First-principles data

Compound & Symmetry & Case & Functional & Remark & Result \\
\hline
ZrRhSn & P-62c, No. 190 & neutral vacancy on the Sn sublattice (V_Sn), Sn-rich & DFT (r2SCAN) & ends as Rh on Sn's site beside a vacancy of Rh & defect formation energy without geometry optimisation 3.19 eV; ΔM_tot 0.0 Bohr magnetons \\
BaGe4O9 & P321, No. 150 & neutral vacancy on the O sublattice (V_O), site 3f at 0.52 0 0.5, O-rich & DFT (r2SCAN) & - & defect formation energy without geometry optimisation 4.61 eV; ΔM_tot 0.0 Bohr magnetons \\
BiSb3Te6 & R-3m, No. 166 & neutral vacancy on the Bi sublattice (V_Bi), Bi-rich & r²SCAN+rVV10 & - & defect formation energy without geometry optimisation 1.65 eV \\
Cu2S & P43212 & neutral S vacancy, S-rich & DFT (r2SCAN) & - & defect formation energy without geometry optimisation 3.50 eV; ΔM_tot 0.0 Bohr magnetons \\
SmMoO4Cl & C2/m, No. 12 & neutral vacancy on the O sublattice (V_O), site 4i at 0.46 0 0.21, O-rich & DFT (r2SCAN) & - & defect formation energy without geometry optimisation 5.57 eV; change in total magnetization ΔM (4f moments not counted) 0.0 Bohr magnetons \\
gamma-Mg2GeO4 & - & neutral vacancy on the Mg sublattice (V_Mg), Mg-rich & DFT (r2SCAN) & - & defect formation energy without geometry optimisation 10.13 eV; ΔM_tot 2 Bohr magnetons \\
YMg2Ni9 & R-3m, No. 166 & neutral vacancy on the Y sublattice (V_Y), Y-rich & DFT (r2SCAN) & - & defect formation energy without geometry optimisation 4.98 eV; ΔM_tot 2.4 Bohr magnetons \\
Cu2Nb8O21 & C2/m & neutral Cu vacancy, Cu-rich & DFT (r2SCAN) & - & defect formation energy without geometry optimisation -0.28 eV \\
RbBF4 & Pnma, No. 62 & neutral vacancy on the F sublattice (V_F), site 8d at 0.08 0.04 0.81, F-rich & DFT (r2SCAN) & - & defect formation energy without geometry optimisation 6.68 eV; ΔM_tot 1 Bohr magnetons \\
WMoS4 & P-6m2, No. 187 & neutral vacancy on the S sublattice (V_S), site 2g at 0 0 0.38, S-rich & r²SCAN+rVV10 & - & defect formation energy without geometry optimisation 3.27 eV; ΔM_tot 0.0 Bohr magnetons \\
Mg6SnO8 & Fm-3m, No. 225 & neutral vacancy on the O sublattice (V_O), site 24e at 0.24 0 0, O-rich & DFT (r2SCAN) & - & defect formation energy without geometry optimisation 6.13 eV; ΔM_tot 0.0 Bohr magnetons \\
BiSiTe3 & P-31m, No. 162 & neutral vacancy on the Si sublattice (V_Si), Si-rich & r²SCAN+rVV10 & - & defect formation energy without geometry optimisation 3.41 eV; ΔM_tot 0.0 Bohr magnetons \\
CaMoB3 & P21/m, No. 11 & neutral vacancy on the Ca sublattice (V_Ca), Ca-rich & DFT (r2SCAN) & - & defect formation energy without geometry optimisation 2.53 eV; ΔM_tot 0.0 Bohr magnetons \\
Sr2SnO4 & P42/ncm & neutral Sr vacancy, Sr-rich & DFT (r2SCAN) & - & defect formation energy without geometry optimisation 10.31 eV; ΔM_tot 2 Bohr magnetons \\
CoTi4S8 & C2/m, No. 12 & neutral vacancy on the S sublattice (V_S), site 4i at 0.46 0 0.67, S-rich & DFT (r2SCAN) & - & defect formation energy without geometry optimisation 3.47 eV; ΔM_tot -1.8 Bohr magnetons \\
YNi3Al9 & R32, No. 155 & neutral vacancy on the Y sublattice (V_Y), Y-rich & DFT (r2SCAN) & - & defect formation energy without geometry optimisation 4.12 eV; ΔM_tot 0.0 Bohr magnetons \\